Simulation summary

crystal & space group & functional & result \\
\hline
In4BiTe2 & I41/amd & r²SCAN+rVV10 & field gradient Vzz (In) -5.05 ×10²¹ V/m²; field gradient's asymmetry (In) 0.71; quadrupole coupling size (In) 94.2 MHz; highest NQR line (In) 15.0 MHz; field gradient Vzz (Bi) -30.3 ×10²¹ V/m²; field gradient's asymmetry (Bi) 0.00 \\
As2TeSeI2 & Pm & r²SCAN+rVV10 & field gradient Vzz (Te) -11.5 ×10²¹ V/m²; field gradient's asymmetry (Te) 0.51; field gradient Vzz (Se) -11.2 ×10²¹ V/m²; field gradient's asymmetry (Se) 0.21 \\
Ag$_{3}$CaF$_{12}$ & R$\bar{3}$c & r2SCAN meta-GGA & field gradient Vzz (Ag) -15.0 ×10²¹ V/m²; field gradient's asymmetry (Ag) 0.22; field gradient Vzz (Ca) 1.31 ×10²¹ V/m²; field gradient's asymmetry (Ca) 0.00; quadrupole coupling size (Ca) 1.30 MHz; highest NQR line (Ca) 0.278 MHz \\
Sr2Pt4Ge3Si & P-4m2 & r2SCAN meta-GGA & field gradient Vzz (Sr) 0.77 ×10²¹ V/m²; field gradient's asymmetry (Sr) 0.56; quadrupole coupling size (Sr) 5.69 MHz; highest NQR line (Sr) 0.925 MHz; field gradient Vzz (Si) -2.80 ×10²¹ V/m²; field gradient's asymmetry (Si) 0.00 \\
K$_{2}$AsF$_{8}$ & C2/m & r2SCAN meta-GGA & field gradient Vzz (K) -2.17 ×10²¹ V/m²; field gradient's asymmetry (K) 0.50; quadrupole coupling size (K) 3.17 MHz; highest NQR line (K) 1.65 MHz; field gradient Vzz (As) -2.32 ×10²¹ V/m²; field gradient's asymmetry (As) 0.14 \\
Ni$_{3}$GeSe$_{2}$S$_{2}$ & C2 & r2SCAN meta-GGA & field gradient Vzz (Ge) -0.53 ×10²¹ V/m²; field gradient's asymmetry (Ge) 0.11; quadrupole coupling size (Ge) 2.52 MHz; highest NQR line (Ge) 0.419 MHz; field gradient Vzz (Se) 24.7 ×10²¹ V/m²; field gradient's asymmetry (Se) 0.03 \\
OsScFe$_{2}$O$_{8}$ & Cmmm & r²SCAN+U & field gradient Vzz (Fe) 1.66 ×10²¹ V/m²; field gradient's asymmetry (Fe) 0.66; field gradient Vzz (Sc) -6.26 ×10²¹ V/m²; field gradient's asymmetry (Sc) 0.62; quadrupole coupling size (Sc) 33.3 MHz; highest NQR line (Sc) 6.85 MHz \\
BiNiZr$_{2}$ & P2$_{1}$/m & r2SCAN meta-GGA & field gradient Vzz (Ni) -4.31 ×10²¹ V/m²; field gradient's asymmetry (Ni) 0.02; quadrupole coupling size (Ni) 16.9 MHz; highest NQR line (Ni) 8.44 MHz; field gradient Vzz (Bi) -9.17 ×10²¹ V/m²; field gradient's asymmetry (Bi) 0.84 \\